Calculations on electron-impact ion-pair formation from gas-phase InH<sub>2</sub>(OH<sub>2</sub>) giving InH(OH<sub>2</sub>)⁺ and H⁻ with r2SCAN-D4//ωB97X-D3(BJ) (remark: not checked against measurements) yield a minimum energy thermochemically required for the reaction at 0 K of 8.04 eV.
With r2SCAN-D4//ωB97X-D3(BJ), we obtain for gas-phase negative ion formation via e⁻ + WH<sub>2</sub>F<sub>2</sub> → WH<sub>2</sub>F⁻ + F (remark: not checked against measurements; a ground state's spin is unsure) a minimum energy thermochemically required for the reaction at 0 K of 4.87 eV.